| Formula | Symmetry | System | Functional | Remark | Quadrupole coupling eQVzz/h of ³⁵Cl [MHz] |
|---|---|---|---|---|---|
| 4H-SiC | P63mc | B on Si's site next to Cl on C's site, 4H polytype, charge +1, spin 1/2, on the hexagonal site of C and the quasi-cubic site of Si, about C1 symmetry, nucleus: Cl with 3 Si at 2.20 to 2.48 Å and 1 B at 2.36 Å, part of the defect, 2.48 Å from the atom with the most spin | DD-PBE0 on HSE06 geometries | the sign means little, as η is near 1 | 18.7 |